- Sc2O3 in R-3c: PBE (remark: doubtful: it includes the strain energy of another functional's geometry) relative energy vs. the Pna21 polymorph -42.24 meV/atom
- α-quartz SiO2 in P3221: PBEsol relative energy vs. the Pna21 polymorph 2.85 meV/atom
- MgSiN2 in R-3m: MS2 (remark: doubtful: it includes the strain energy of another functional's geometry) relative energy vs. the Pna21 polymorph 247.8 meV/atom